Simulation summary

According to r2SCAN on r2SCAN+rVV10 geometries, intact adsorbed octafluorocyclobutane on bare β-Si3N4 (0001) surface (θ = 0.67 nm⁻²) (remark: the surface is metastable, as it has a lower form; at best metastable, as a reacted form is lower) has a vacuum level (VL) shift due to the adsorbate, referenced to the adsorbate-free surface of -0.47 eV.
At the DFT-PBEsol level, BaTiO3 in its perovskite form (film orientation: (001), biaxial strain: 0%, SG: R3m, axes: pseudocubic, a ≤ b) (remark: the same calculation in r2SCAN+rVV10 missed its lab check; the cell is polar, so this may be a frozen ferroelectric's response; r2SCAN+rVV10 missed a lab check of how strain shifts anatase's soft mode) shows a soft-mode dielectric strength normalised to the sum over all polar phonons (E ∥ a) of 0.25 and a ratio of the soft-mode dielectric strength to the ionic permittivity along b of 0.25.